Computed values

Calculations on an O atom (bonded to 2 In and 1 Ga; 1.76 Å from the defect) at an O vacancy holding two H (charge +2; as one H on metal and a hydroxyl; the missing O was bonded to 3 In and 1 Ga; nearest metals In at 2.0 Å, In at 2.2 Å, Ga at 2.4 Å, In at 2.8 Å and In at 3.8 Å) in amorphous In-Ga mixed oxide with a molar In-to-Ga ratio of 1:1 with DFT-r2SCAN (remark: not checked against measurements; a learned potential made the glass; without the cell's charged background, about 0.2 eV higher per unit of positive charge; with the core hole its sign may differ) yield an initial-state O 1s core-level shift (CLS) from the mean O binding energy in the defect-free film of 0.72 eV and an initial-state contribution to the O 1s binding energy shift, referenced to the same atom with no defect present of 0.86 eV.

With DFT-r2SCAN, we obtain for an O atom (bonded to 1 Ga and 3 Zn; 2.52 Å from the defect) at an O vacancy (charge +2; the missing O was bonded to 1 Ga and 3 Zn; nearest metals Ga at 2.1 Å, Zn at 2.2 Å, Zn at 2.3 Å, Zn at 2.4 Å and Zn at 3.7 Å) in amorphous Ga-Zn mixed oxide with a molar Ga-to-Zn ratio of 1:1 (remark: not checked against measurements; a learned potential made the glass; without the cell's charged background, about 0.2 eV higher per unit of positive charge; with the core hole its sign may differ) an initial-state O 1s core-level shift (CLS) from the mean O binding energy in the defect-free film of 1.32 eV and an initial-state contribution to the O 1s binding energy shift, referenced to the same atom with no defect present of 1.23 eV.

Calculations on an O atom (bonded to 1 In, 1 Ga and 2 Zn; 3.69 Å from the defect) at an O vacancy holding two H (charge 0; as two H on metals; the missing O was bonded to 2 In and 2 Zn; nearest metals In at 2.0 Å, Zn at 2.1 Å, Zn at 2.2 Å, In at 2.9 Å and Ga at 3.1 Å) in amorphous mixed oxide of indium, gallium and zinc in the atomic proportions 1:1:4 with DFT-r2SCAN (remark: not checked against measurements; a learned potential made the glass; with the core hole its sign may differ) yield an initial-state O 1s core-level shift (CLS) from the mean O binding energy in the defect-free film of 0.16 eV and an initial-state contribution to the O 1s binding energy shift, referenced to the same atom with no defect present of 0.07 eV.

With DFT-r2SCAN, we obtain for an O atom (bonded to 2 Ga and 1 Zn; 2.65 Å from the defect) at interstitial H (charge -1; as a hydroxyl; nearest metals Zn at 2.2 Å, Zn at 2.5 Å, Ga at 2.5 Å, Ga at 2.7 Å and Ga at 2.7 Å) in amorphous Ga-Zn oxide (Ga:Zn = 2:1) (remark: not checked against measurements; a learned potential made the glass; the structure isn't a minimum in HSE06; metals trap two of the electrons; includes a lasting rearrangement of the glass; without the cell's charged background, about 0.2 eV higher per unit of positive charge; with the core hole its sign may differ) an initial-state O 1s core-level shift (CLS) from the mean O binding energy in the defect-free film of -0.04 eV and an initial-state contribution to the O 1s binding energy shift, referenced to the same atom with no defect present of -0.06 eV.

Calculations on an O atom (neighbours In at 2.10 Å (which has 5 O), In at 2.16 Å (5 O), In at 2.20 Å (5 O), In at 2.62 Å (6 O); 2.66 Å from the defect) at an O vacancy holding one H (charge +1; as H on metal; the missing O was bonded to 2 In and 2 Zn; nearest metals Zn at 2.0 Å, In at 2.1 Å, Zn at 2.1 Å, In at 2.5 Å and Zn at 2.9 Å) in amorphous In-Zn mixed oxide with a molar In-to-Zn ratio of 1:2 with DFT-r2SCAN (remark: not checked against measurements; a learned potential made the glass; without the cell's charged background, about 0.2 eV higher per unit of positive charge; with the core hole its sign may differ) yield an initial-state O 1s core-level shift (CLS) from the mean O binding energy in the defect-free film of 0.18 eV and an initial-state contribution to the O 1s binding energy shift, referenced to the same atom with no defect present of 0.27 eV.

Calculations on an O atom (bonded to 3 Ga; 3.03 Å from the defect) at interstitial H (charge -1; as H on metal; nearest metals Ga at 1.6 Å, Ga at 1.8 Å, Ga at 3.3 Å, Ga at 3.3 Å and Ga at 3.4 Å) in Ga2O3 (amorphous) with DFT-r2SCAN (remark: not checked against measurements; a learned potential made the glass; usually not the lowest form at this charge; without the cell's charged background, about 0.2 eV higher per unit of positive charge; with the core hole its sign may differ) yield an initial-state O 1s core-level shift (CLS) from the mean O binding energy in the defect-free film of -0.08 eV and an initial-state contribution to the O 1s binding energy shift, referenced to the same atom with no defect present of -0.05 eV.

With DFT-r2SCAN, we obtain for an O atom (bonded to 3 In and 1 Zn; 3.71 Å from the defect) at an O vacancy (charge 0; the missing O was bonded to 3 In and 1 Zn; nearest metals In at 1.7 Å, In at 2.2 Å, Zn at 2.3 Å, In at 2.7 Å and Zn at 3.4 Å) in amorphous In-Zn mixed oxide with a molar In-to-Zn ratio of 2:1 (remark: not checked against measurements; a learned potential made the glass; it may ionize in a larger cell; with the core hole its sign may differ) an initial-state O 1s core-level shift (CLS) from the mean O binding energy in the defect-free film of 0.02 eV and an initial-state contribution to the O 1s binding energy shift, referenced to the same atom with no defect present of -0.17 eV.

With DFT-r2SCAN, we obtain for an O atom (bonded to 3 In and 1 Ga; to 2 In and 1 Ga without the defect; 2.97 Å from the defect) at an O vacancy holding two H (charge 0; as two H on metals; the missing O was bonded to 2 In and 1 Ga; nearest metals Ga at 1.8 Å, In at 2.1 Å, In at 2.5 Å, Ga at 3.0 Å and Zn at 3.0 Å) in amorphous mixed oxide of indium, gallium and zinc in the atomic proportions 2:3:1 (remark: not checked against measurements; a learned potential made the glass; with the core hole its sign may differ) an initial-state O 1s core-level shift (CLS) from the mean O binding energy in the defect-free film of -0.17 eV and an initial-state contribution to the O 1s binding energy shift, referenced to the same atom with no defect present of 0.08 eV.

With DFT-r2SCAN, we obtain for an O atom (bonded to 2 In and 1 Zn; to 2 In, 1 Ga and 1 Zn without the defect; 2.78 Å from the defect) at interstitial H (charge -1; as H on metal; nearest metals Ga at 1.7 Å, Zn at 1.7 Å, Ga at 2.4 Å, In at 2.9 Å and In at 2.9 Å) in amorphous mixed oxide of indium, gallium and zinc in the atomic proportions 3:2:1 (remark: not checked against measurements; a learned potential made the glass; usually not the lowest form at this charge; without the cell's charged background, about 0.2 eV higher per unit of positive charge; with the core hole its sign may differ) an initial-state O 1s core-level shift (CLS) from the mean O binding energy in the defect-free film of -0.20 eV and an initial-state contribution to the O 1s binding energy shift, referenced to the same atom with no defect present of -0.15 eV.

With DFT-r2SCAN, we obtain for an O atom (bonded to 1 In and 2 Ga; 2.45 Å from the defect) at an O vacancy holding two H (charge 0; as two H on metals; the missing O was bonded to 2 In and 2 Ga; nearest metals In at 1.9 Å, Ga at 2.1 Å, In at 2.1 Å, Ga at 2.9 Å and Ga at 3.4 Å) in amorphous In-Ga mixed oxide with a molar In-to-Ga ratio of 2:1 (remark: not checked against measurements; a learned potential made the glass; includes a lasting rearrangement of the glass; with the core hole its sign may differ) an initial-state O 1s core-level shift (CLS) from the mean O binding energy in the defect-free film of -0.16 eV and an initial-state contribution to the O 1s binding energy shift, referenced to the same atom with no defect present of -0.32 eV.

With DFT-r2SCAN, we obtain for an O atom (bonded to 3 Ga; 3.06 Å from the defect) at an O vacancy (charge +2; the missing O was bonded to 2 Ga and 1 Zn; nearest metals Zn at 2.1 Å, Ga at 2.4 Å, Ga at 2.6 Å, Ga at 2.9 Å and Ga at 3.2 Å) in amorphous Ga-Zn oxide (Ga:Zn = 5:1) (remark: not checked against measurements; a learned potential made the glass; without the cell's charged background, about 0.2 eV higher per unit of positive charge; with the core hole its sign may differ) an initial-state O 1s core-level shift (CLS) from the mean O binding energy in the defect-free film of -0.04 eV and an initial-state contribution to the O 1s binding energy shift, referenced to the same atom with no defect present of 0.04 eV.

Calculations on an O atom (bonded to 2 In and 1 Ga; 3.51 Å from the defect) at an O vacancy with one H 3.6 Å away (charge -1; as H on metal; the missing O was bonded to 1 In, 2 Ga and 1 Zn; the metals nearest to the vacant site are Ga at 1.3 Å, In at 1.7 Å, Zn at 2.7 Å, Ga at 3.1 Å and Zn at 3.3 Å) in amorphous In-Ga-Zn oxide (In:Ga:Zn = 2:1:3) with DFT-r2SCAN (remark: not checked against measurements; a learned potential made the glass; metals trap two of the electrons, and in HSE06 such forms are almost never as stable as charge +1; without the cell's charged background, about 0.2 eV higher per unit of positive charge; with the core hole its sign may differ) yield an initial-state O 1s core-level shift (CLS) from the mean O binding energy in the defect-free film of -0.33 eV and an initial-state contribution to the O 1s binding energy shift, referenced to the same atom with no defect present of -0.46 eV.

Calculations on an O atom (neighbours Zn at 1.89 Å (which has 4 O), Zn at 1.89 Å (4 O), Zn at 1.94 Å (4 O); 2.55 Å from the defect) at interstitial H (charge -1; as H on metal; nearest metals Zn at 1.6 Å, Zn at 1.7 Å, Zn at 2.4 Å, Zn at 2.4 Å and Zn at 3.0 Å) in amorphous Ga-Zn mixed oxide with a molar Ga-to-Zn ratio of 1:5 with DFT-r2SCAN (remark: not checked against measurements; a learned potential made the glass; usually not the lowest form at this charge; without the cell's charged background, about 0.2 eV higher per unit of positive charge; with the core hole its sign may differ) yield an initial-state O 1s core-level shift (CLS) from the mean O binding energy in the defect-free film of -0.99 eV and an initial-state contribution to the O 1s binding energy shift, referenced to the same atom with no defect present of -0.81 eV.

With DFT-r2SCAN, we obtain for an O atom (bonded to 1 In and 2 Ga; 3.20 Å from the defect) at an O vacancy (charge +2; the missing O was bonded to 1 In and 2 Ga; nearest metals Ga at 1.7 Å, Ga at 2.3 Å, In at 2.5 Å, Ga at 3.0 Å and Ga at 3.2 Å) in amorphous In-Ga oxide (In:Ga = 1:5) (remark: not checked against measurements; a learned potential made the glass; without the cell's charged background, about 0.2 eV higher per unit of positive charge; with the core hole its sign may differ) an initial-state O 1s core-level shift (CLS) from the mean O binding energy in the defect-free film of -0.73 eV and an initial-state contribution to the O 1s binding energy shift, referenced to the same atom with no defect present of -0.38 eV.

With DFT-r2SCAN, we obtain for an O atom (bonded to 3 In and 1 Zn; 2.81 Å from the defect) at an O vacancy holding one H (charge -1; as H on metal; the missing O was bonded to 2 In and 2 Zn; nearest metals Zn at 1.9 Å, In at 2.2 Å, In at 2.3 Å, Zn at 2.3 Å and Zn at 3.0 Å) in amorphous mixed oxide of indium, gallium and zinc in the atomic proportions 3:1:1 (remark: not checked against measurements; a learned potential made the glass; it may ionize in a larger cell; metals trap two of the electrons, and in HSE06 such forms are almost never as stable as charge +1; without the cell's charged background, about 0.2 eV higher per unit of positive charge; with the core hole its sign may differ) an initial-state O 1s core-level shift (CLS) from the mean O binding energy in the defect-free film of -0.28 eV and an initial-state contribution to the O 1s binding energy shift, referenced to the same atom with no defect present of -0.01 eV.

Calculations on an O atom (bonded to 2 In and 2 Ga; to 1 In and 2 Ga without the defect; 2.62 Å from the defect) at an O vacancy with one H 2.6 Å away (charge -1; as H on metal; the missing O was bonded to 1 In and 2 Ga; the metals nearest to the vacant site are Ga at 1.4 Å, In at 1.9 Å, Ga at 2.1 Å, Zn at 3.1 Å and Ga at 3.4 Å) in amorphous In-Ga-Zn oxide (In:Ga:Zn = 1:4:1) with DFT-r2SCAN (remark: not checked against measurements; a learned potential made the glass; metals trap two of the electrons, and in HSE06 such forms are almost never as stable as charge +1; without the cell's charged background, about 0.2 eV higher per unit of positive charge; with the core hole its sign may differ) yield an initial-state O 1s core-level shift (CLS) from the mean O binding energy in the defect-free film of -0.44 eV and an initial-state contribution to the O 1s binding energy shift, referenced to the same atom with no defect present of -0.22 eV.